Relaxed structures from a DFT study of these cases, among others:
- the reaction 1/2 S2(g) → S(surface) on initially bare 4H-SiC(11-20), after adsorbing 0.9 S per nm²
- the reaction S(g) → S(surface) on initially bare 4H-SiC(11-20), after adsorbing 0.9 S per nm²
- the reaction H2S(g) → S(surface) + H2(g) on initially bare 4H-SiC(11-20), after adsorbing 0.9 S per nm²
- the removal of one surface atom as Si(g) on initially bare 4H-SiC(11-20), after adsorbing 0.9 S per nm²
- the removal of one surface atom as SiS(g) on initially bare 4H-SiC(11-20), after adsorbing 0.9 S per nm²
- the removal of one surface atom as Si(g) on bare 4H-SiC(11-20)
- the reaction 1/2 S2(g) → S(surface) on initially bare 4H-SiC(11-20), after adsorbing 3.7 S per nm²
- the reaction S(g) → S(surface) on initially bare 4H-SiC(11-20), after adsorbing 3.7 S per nm²

They can include metastable forms and reference structures, such as a clean host or a free molecule. Learned potentials proposed many of the starting structures, and made any amorphous part.

The surface at one coverage (C56SSi56), relaxed in r2SCAN+rVV10 with the first 48 atoms held:
113
Lattice="10.6518 0 0 0 10.0683 0 0 0 29" pbc="T T F"
C 5.323 3.176 2
C 10.648 3.176 2
C 0.009 8.21 2
C 5.334 8.21 2
C 3.58 0.685 2.093
C 8.906 0.686 2.093
C 1.751 5.72 2.093
C 7.077 5.72 2.093
Si 0.177 4.915 2.233
Si 5.503 4.915 2.233
Si 5.154 9.95 2.233
Si 10.48 9.95 2.233
Si 3.742 2.418 2.278
Si 9.068 2.418 2.278
Si 1.589 7.452 2.278
Si 6.915 7.453 2.278
Si 2.654 0.008 3.533
Si 7.98 0.009 3.532
C 0.896 0.635 3.545
C 6.222 0.635 3.545
Si 0.884 2.519 3.497
Si 6.21 2.519 3.497
Si 2.677 5.043 3.533
Si 8.003 5.043 3.533
C 4.435 5.669 3.545
C 9.761 5.669 3.545
Si 4.447 7.553 3.497
Si 9.773 7.553 3.497
C 2.646 3.164 3.559
C 7.971 3.164 3.558
C 2.685 8.198 3.559
C 8.011 8.198 3.559
C 3.536 0.614 5.109
C 8.862 0.615 5.109
Si 3.553 2.506 5.117
Si 8.879 2.507 5.117
C 0.009 3.133 5.095
C 5.335 3.133 5.095
Si 0.018 5.021 5.114
Si 5.344 5.021 5.114
C 1.795 5.648 5.109
C 7.121 5.649 5.109
Si 1.778 7.54 5.117
Si 7.104 7.542 5.118
C 5.322 8.167 5.095
C 10.648 8.167 5.095
Si 5.313 10.055 5.114
Si 10.639 10.055 5.114
C 0.883 0.616 6.648
Si 0.879 2.512 6.648
C 2.658 3.14 6.647
C 7.982 3.143 6.647
Si 2.67 5.029 6.642
Si 7.993 5.028 6.644
C 4.448 5.648 6.636
C 9.769 5.65 6.641
Si 4.449 7.541 6.633
Si 9.776 7.543 6.642
C 2.674 8.177 6.647
C 8.001 8.179 6.641
Si 2.662 10.065 6.648
Si 7.988 10.066 6.646
C 6.211 0.621 6.651
Si 6.205 2.516 6.656
Si 5.311 0.005 8.184
C 3.535 0.614 8.19
C 8.854 0.615 8.187
Si 3.549 2.507 8.182
Si 8.864 2.506 8.182
C 5.33 3.127 8.213
C 10.649 3.129 8.197
Si 0.013 5.018 8.172
Si 5.337 5.017 8.18
C 1.789 5.645 8.171
C 7.115 5.643 8.174
Si 1.776 7.535 8.172
Si 7.118 7.531 8.164
C -0.001 8.166 8.192
C 5.346 8.187 8.176
Si 10.635 10.055 8.179
C 0.894 0.63 9.749
C 2.638 3.15 9.734
Si 2.679 5.033 9.743
C 4.434 5.678 9.684
C 9.744 5.66 9.733
Si 4.432 7.527 9.669
C 2.695 8.2 9.735
C 8.025 8.21 9.708
Si 2.653 0.011 9.764
Si 7.979 0.017 9.769
C 6.196 0.612 9.799
Si 0.876 2.515 9.795
C 7.948 3.148 9.752
Si 7.985 5.031 9.754
Si 9.794 7.543 9.79
Si 6.16 2.565 9.869
Si 9.058 2.405 11.024
Si 0.161 4.899 11.035
Si 1.631 7.423 11.04
Si 7.051 7.43 11.034
Si 3.725 2.449 11.059
Si 10.486 9.935 11.062
Si 5.122 9.952 11.115
C 3.562 0.69 11.236
C 8.909 0.668 11.21
C 1.73 5.681 11.167
C 7.076 5.713 11.167
C 10.635 3.162 11.289
C 5.255 3.294 11.342
Si 5.357 5.131 11.255
C 5.358 8.124 11.345
C 0.04 8.196 11.286
S 4.526 6.988 12.512

The surface at one coverage (C56S4Si56), relaxed in r2SCAN+rVV10 with the first 48 atoms held:
116
Lattice="10.6518 0 0 0 10.0683 0 0 0 29" pbc="T T F"
C 5.323 3.176 2
C 10.648 3.176 2
C 0.009 8.21 2
C 5.334 8.21 2
C 3.58 0.685 2.093
C 8.906 0.686 2.093
C 1.751 5.72 2.093
C 7.077 5.72 2.093
Si 0.177 4.915 2.233
Si 5.503 4.915 2.233
Si 5.154 9.95 2.233
Si 10.48 9.95 2.233
Si 3.742 2.418 2.278
Si 9.068 2.418 2.278
Si 1.589 7.452 2.278
Si 6.915 7.453 2.278
Si 2.654 0.008 3.533
Si 7.98 0.009 3.532
C 0.896 0.635 3.545
C 6.222 0.635 3.545
Si 0.884 2.519 3.497
Si 6.21 2.519 3.497
Si 2.677 5.043 3.533
Si 8.003 5.043 3.533
C 4.435 5.669 3.545
C 9.761 5.669 3.545
Si 4.447 7.553 3.497
Si 9.773 7.553 3.497
C 2.646 3.164 3.559
C 7.971 3.164 3.558
C 2.685 8.198 3.559
C 8.011 8.198 3.559
C 3.536 0.614 5.109
C 8.862 0.615 5.109
Si 3.553 2.506 5.117
Si 8.879 2.507 5.117
C 0.009 3.133 5.095
C 5.335 3.133 5.095
Si 0.018 5.021 5.114
Si 5.344 5.021 5.114
C 1.795 5.648 5.109
C 7.121 5.649 5.109
Si 1.778 7.54 5.117
Si 7.104 7.542 5.118
C 5.322 8.167 5.095
C 10.648 8.167 5.095
Si 5.313 10.055 5.114
Si 10.639 10.055 5.114
C 0.887 0.613 6.638
C 6.208 0.616 6.645
Si 0.886 2.506 6.633
Si 6.202 2.51 6.647
C 7.982 3.147 6.641
Si 7.995 5.032 6.637
C 4.444 5.647 6.638
C 9.775 5.65 6.645
Si 4.446 7.54 6.633
Si 9.781 7.544 6.647
C 8.001 8.181 6.642
Si 7.988 10.067 6.637
C 2.659 3.137 6.655
Si 2.671 5.026 6.652
C 2.672 8.171 6.655
Si 2.66 10.06 6.652
C 3.517 0.601 8.203
C 8.9 0.633 8.163
Si 3.542 2.495 8.198
Si 8.88 2.518 8.163
C 0.004 3.143 8.178
C 5.317 3.125 8.193
Si 0.037 5.032 8.18
Si 5.309 5.009 8.185
C 1.815 5.635 8.204
C 7.083 5.667 8.163
Si 1.789 7.529 8.199
Si 7.103 7.552 8.164
C 0.015 8.159 8.193
C 5.327 8.178 8.178
Si 0.022 10.043 8.185
Si 5.294 10.066 8.18
Si 7.971 0.025 9.642
Si 8.012 5.059 9.642
C 0.88 0.608 9.733
C 6.214 0.604 9.71
Si 0.903 2.464 9.69
C 7.941 3.172 9.677
C 4.452 5.642 9.733
C 9.769 5.638 9.71
Si 4.428 7.498 9.69
C 8.043 8.206 9.677
Si 6.159 2.55 9.807
C 2.653 3.124 9.783
Si 2.646 5.013 9.822
Si 9.824 7.584 9.807
C 2.678 8.158 9.783
Si 2.685 10.047 9.822
Si 3.778 2.396 11.107
Si 1.553 7.43 11.107
C 3.726 0.634 11.226
Si 8.778 2.603 11.206
C 10.599 2.972 11.227
Si 10.62 4.888 11.209
C 1.605 5.668 11.226
Si 7.205 7.638 11.206
C 5.384 8.006 11.227
Si 5.363 9.922 11.208
Si 10.572 0.077 11.294
C 8.684 0.636 11.292
C 5.332 3.27 11.338
Si 5.411 5.111 11.294
C 7.299 5.671 11.292
C -0.001 8.305 11.339
S 8.409 4.717 12.439
S 7.575 9.751 12.439
S 0.603 1.87 12.576
S 4.729 6.904 12.576

A gas (CS2), relaxed in r2SCAN+rVV10:
3
CS2
C 0 0 0
S 1.551 0.006 -0.016
S -1.551 -0.006 0.016

The surface at one coverage (C56S8Si56), relaxed in r2SCAN+rVV10 with the first 48 atoms held:
120
Lattice="10.6518 0 0 0 10.0683 0 0 0 29" pbc="T T F"
C 5.323 3.176 2
C 10.648 3.176 2
C 0.009 8.21 2
C 5.334 8.21 2
C 3.58 0.685 2.093
C 8.906 0.686 2.093
C 1.751 5.72 2.093
C 7.077 5.72 2.093
Si 0.177 4.915 2.233
Si 5.503 4.915 2.233
Si 5.154 9.95 2.233
Si 10.48 9.95 2.233
Si 3.742 2.418 2.278
Si 9.068 2.418 2.278
Si 1.589 7.452 2.278
Si 6.915 7.453 2.278
Si 2.654 0.008 3.533
Si 7.98 0.009 3.532
C 0.896 0.635 3.545
C 6.222 0.635 3.545
Si 0.884 2.519 3.497
Si 6.21 2.519 3.497
Si 2.677 5.043 3.533
Si 8.003 5.043 3.533
C 4.435 5.669 3.545
C 9.761 5.669 3.545
Si 4.447 7.553 3.497
Si 9.773 7.553 3.497
C 2.646 3.164 3.559
C 7.971 3.164 3.558
C 2.685 8.198 3.559
C 8.011 8.198 3.559
C 3.536 0.614 5.109
C 8.862 0.615 5.109
Si 3.553 2.506 5.117
Si 8.879 2.507 5.117
C 0.009 3.133 5.095
C 5.335 3.133 5.095
Si 0.018 5.021 5.114
Si 5.344 5.021 5.114
C 1.795 5.648 5.109
C 7.121 5.649 5.109
Si 1.778 7.54 5.117
Si 7.104 7.542 5.118
C 5.322 8.167 5.095
C 10.648 8.167 5.095
Si 5.313 10.055 5.114
Si 10.639 10.055 5.114
C 0.883 0.613 6.645
C 6.209 0.613 6.645
Si 0.876 2.506 6.637
Si 6.202 2.506 6.637
C 2.651 3.139 6.645
C 7.977 3.14 6.645
Si 2.67 5.026 6.644
Si 7.996 5.026 6.644
C 4.448 5.647 6.645
C 9.774 5.647 6.645
Si 4.455 7.54 6.637
Si 9.782 7.54 6.637
C 2.68 8.173 6.645
C 8.007 8.174 6.646
Si 2.661 10.06 6.644
Si 7.987 10.061 6.643
C 3.545 0.615 8.184
C 8.87 0.615 8.184
Si 3.528 2.502 8.184
Si 8.853 2.502 8.184
C 5.3 3.133 8.174
C 10.626 3.133 8.174
Si 0.012 5.017 8.189
Si 5.338 5.017 8.189
C 1.787 5.649 8.184
C 7.113 5.649 8.184
Si 1.804 7.536 8.184
Si 7.13 7.536 8.184
C 0.031 8.168 8.174
C 5.357 8.168 8.174
Si 5.32 10.051 8.188
Si 10.646 10.051 8.189
C 0.868 0.6 9.733
C 6.194 0.6 9.733
Si 0.83 2.507 9.719
Si 6.156 2.507 9.719
C 2.604 3.137 9.71
C 7.93 3.137 9.71
Si 2.674 5.029 9.713
Si 8 5.029 9.713
C 4.463 5.634 9.733
C 9.789 5.634 9.733
Si 4.502 7.541 9.719
Si 9.828 7.541 9.719
C 2.727 8.171 9.71
C 8.053 8.171 9.71
Si 2.657 10.063 9.713
Si 7.983 10.064 9.712
C 3.503 0.554 11.309
C 8.829 0.554 11.309
Si 3.383 2.583 11.312
Si 8.708 2.583 11.312
C 5.235 3.089 11.297
C 10.561 3.089 11.297
C 1.829 5.588 11.31
C 7.155 5.588 11.31
Si 1.949 7.618 11.312
Si 7.275 7.618 11.312
C 0.097 8.124 11.297
C 5.423 8.124 11.297
Si 0.046 0.06 11.361
Si 5.372 0.06 11.361
Si 5.285 5.095 11.362
Si 10.61 5.095 11.362
S 0.699 1.941 12.53
S 6.025 1.942 12.53
S 2.763 4.529 12.531
S 8.089 4.53 12.53
S 4.633 6.976 12.53
S 9.959 6.977 12.53
S 2.57 9.563 12.531
S 7.895 9.564 12.531

The surface at one coverage (C56S16Si56), relaxed in r2SCAN+rVV10 with the first 48 atoms held:
128
Lattice="10.6518 0 0 0 10.0683 0 0 0 29" pbc="T T F"
C 5.323 3.176 2
C 10.648 3.176 2
C 0.009 8.21 2
C 5.334 8.21 2
C 3.58 0.685 2.093
C 8.906 0.686 2.093
C 1.751 5.72 2.093
C 7.077 5.72 2.093
Si 0.177 4.915 2.233
Si 5.503 4.915 2.233
Si 5.154 9.95 2.233
Si 10.48 9.95 2.233
Si 3.742 2.418 2.278
Si 9.068 2.418 2.278
Si 1.589 7.452 2.278
Si 6.915 7.453 2.278
Si 2.654 0.008 3.533
Si 7.98 0.009 3.532
C 0.896 0.635 3.545
C 6.222 0.635 3.545
Si 0.884 2.519 3.497
Si 6.21 2.519 3.497
Si 2.677 5.043 3.533
Si 8.003 5.043 3.533
C 4.435 5.669 3.545
C 9.761 5.669 3.545
Si 4.447 7.553 3.497
Si 9.773 7.553 3.497
C 2.646 3.164 3.559
C 7.971 3.164 3.558
C 2.685 8.198 3.559
C 8.011 8.198 3.559
C 3.536 0.614 5.109
C 8.862 0.615 5.109
Si 3.553 2.506 5.117
Si 8.879 2.507 5.117
C 0.009 3.133 5.095
C 5.335 3.133 5.095
Si 0.018 5.021 5.114
Si 5.344 5.021 5.114
C 1.795 5.648 5.109
C 7.121 5.649 5.109
Si 1.778 7.54 5.117
Si 7.104 7.542 5.118
C 5.322 8.167 5.095
C 10.648 8.167 5.095
Si 5.313 10.055 5.114
Si 10.639 10.055 5.114
Si 2.658 0.003 6.638
C 0.882 0.609 6.613
C 6.218 0.607 6.606
Si 0.883 2.498 6.628
Si 6.212 2.492 6.627
C 2.662 3.142 6.65
C 7.98 3.138 6.643
Si 2.67 5.024 6.648
Si 8.002 5.027 6.642
C 4.449 5.651 6.649
Si 4.448 7.545 6.635
Si 9.773 7.554 6.642
Si 7.995 0 6.664
C 9.775 5.66 6.662
C 2.67 8.174 6.657
C 7.995 8.178 6.673
C 10.624 3.162 8.143
Si 0.032 0.018 8.217
Si 5.347 0.006 8.177
C 3.579 0.611 8.157
C 8.906 0.595 8.222
Si 3.553 2.494 8.18
Si 8.884 2.482 8.161
C 5.325 3.149 8.185
Si 0.01 5.022 8.205
Si 5.353 5.016 8.173
C 1.782 5.658 8.209
C 7.125 5.666 8.195
Si 1.768 7.545 8.188
Si 7.107 7.556 8.222
C 0.007 8.176 8.188
C 5.339 8.175 8.185
C 6.294 0.644 9.549
Si 2.598 0.009 9.638
C 0.961 0.698 9.59
Si 6.289 2.391 9.601
Si 0.854 2.474 9.628
C 2.611 3.179 9.678
C 8.016 3.168 9.681
Si 2.694 5.037 9.712
Si 8.021 5.018 9.691
C 4.45 5.656 9.699
Si 4.428 7.544 9.667
Si 9.761 7.552 9.697
C 2.679 8.19 9.73
Si 7.935 0.011 9.764
C 9.805 5.667 9.817
C 8.001 8.159 9.829
C 0.111 3.238 11.23
Si 3.116 2.442 11.262
Si 8.897 2.777 11.265
Si 5.302 5.206 11.277
C 7.148 5.48 11.305
C 1.914 5.739 11.336
Si 1.879 7.671 11.33
S 3.753 0.494 11.393
Si 0.114 5.102 11.383
Si 7.307 7.392 11.429
S 10.559 8.299 11.504
S 5.238 3.032 11.58
S 5.282 8.015 11.597
S 8.638 0.756 11.742
S 1.266 2.551 12.48
S 7.832 4.27 12.518
C 4.281 5.319 12.83
S 2.638 5.21 12.887
S 2.528 8.679 13.162
S 8.025 8.175 13.326
S 10.232 5.277 13.565
S 4.942 4.688 14.361
C 2.019 7.575 14.388
C 7.418 7.083 14.52
Si 0.577 6.539 14.908
Si 5.832 6.424 15.207
C 2.844 7.186 15.404
C 8.128 6.752 15.641
S 4.419 7.94 15.698
S 9.698 7.273 16.243
S 2.092 5.942 16.412
S 7.138 5.805 16.806

The surface at one coverage (C56S16Si56, net moment 2 μB), relaxed in r2SCAN+rVV10 with the first 48 atoms held:
128
Lattice="10.6518 0 0 0 10.0683 0 0 0 29" pbc="T T F"
C 5.323 3.176 2
C 10.648 3.176 2
C 0.009 8.21 2
C 5.334 8.21 2
C 3.58 0.685 2.093
C 8.906 0.686 2.093
C 1.751 5.72 2.093
C 7.077 5.72 2.093
Si 0.177 4.915 2.233
Si 5.503 4.915 2.233
Si 5.154 9.95 2.233
Si 10.48 9.95 2.233
Si 3.742 2.418 2.278
Si 9.068 2.418 2.278
Si 1.589 7.452 2.278
Si 6.915 7.453 2.278
Si 2.654 0.008 3.533
Si 7.98 0.009 3.532
C 0.896 0.635 3.545
C 6.222 0.635 3.545
Si 0.884 2.519 3.497
Si 6.21 2.519 3.497
Si 2.677 5.043 3.533
Si 8.003 5.043 3.533
C 4.435 5.669 3.545
C 9.761 5.669 3.545
Si 4.447 7.553 3.497
Si 9.773 7.553 3.497
C 2.646 3.164 3.559
C 7.971 3.164 3.558
C 2.685 8.198 3.559
C 8.011 8.198 3.559
C 3.536 0.614 5.109
C 8.862 0.615 5.109
Si 3.553 2.506 5.117
Si 8.879 2.507 5.117
C 0.009 3.133 5.095
C 5.335 3.133 5.095
Si 0.018 5.021 5.114
Si 5.344 5.021 5.114
C 1.795 5.648 5.109
C 7.121 5.649 5.109
Si 1.778 7.54 5.117
Si 7.104 7.542 5.118
C 5.322 8.167 5.095
C 10.648 8.167 5.095
Si 5.313 10.055 5.114
Si 10.639 10.055 5.114
C 0.881 0.618 6.63
C 6.21 0.614 6.624
Si 0.884 2.514 6.634
Si 6.213 2.503 6.636
Si 2.671 5.026 6.633
C 4.451 5.645 6.621
C 9.766 5.657 6.637
Si 4.449 7.535 6.622
Si 9.765 7.544 6.628
Si 2.66 0 6.658
C 2.67 3.136 6.66
C 7.986 3.136 6.665
Si 8 5.028 6.651
C 2.671 8.18 6.662
C 7.994 8.178 6.67
Si 7.986 10.065 6.658
Si 5.383 5.023 8.141
C 1.748 5.676 8.145
C 5.345 8.164 8.149
C 3.551 0.604 8.212
C 8.875 0.617 8.218
Si 3.563 2.494 8.215
Si 8.88 2.518 8.22
C 5.344 3.142 8.192
C 10.631 3.165 8.156
Si 10.635 5.042 8.183
C 7.158 5.64 8.2
Si 7.116 7.524 8.227
Si 1.762 7.557 8.198
C 10.641 8.173 8.171
Si 5.308 10.037 8.16
Si 10.635 10.052 8.173
C 0.976 0.693 9.534
C 6.315 0.657 9.515
Si 2.7 5.039 9.589
C 4.439 5.648 9.575
Si 4.434 7.515 9.622
Si 0.87 2.521 9.66
Si 6.281 2.471 9.674
C 2.625 3.179 9.682
Si 9.757 7.547 9.7
C 8.024 3.173 9.807
C 9.821 5.671 9.801
C 2.692 8.173 9.769
C 7.996 8.155 9.829
Si 7.974 10.02 9.75
Si 2.653 10.065 9.78
Si 7.95 5.062 9.856
C 0.058 3.182 11.236
Si 0.268 5.012 11.22
Si 5.165 5.153 11.227
C 6.935 5.676 11.24
C 2.093 5.569 11.285
Si 8.93 2.648 11.385
Si 1.952 7.442 11.354
Si 7.13 7.429 11.42
S 5.171 8.265 11.449
S 0.052 8.414 11.395
Si 3.119 2.876 11.461
S 3.47 0.66 11.626
S 5.429 2.986 11.583
S 8.697 0.584 11.666
C 3.34 4.839 12.03
S 1.143 2.622 12.596
S 10.178 5.985 13.073
S 8.201 3.125 13.447
S 7.793 8.145 13.466
S 2.018 7.777 13.583
S 3.586 4.581 13.811
C 0.952 6.429 14.036
Si 9.336 4.537 14.47
C 6.611 7.338 14.495
S 5 8.063 14.468
Si 4.003 6.288 15.045
C 1.159 5.77 15.212
C 6.838 6.309 15.362
S 0.423 4.257 15.699
S 8.408 5.75 15.91
S 5.564 5.595 16.343
S 2.331 6.338 16.396
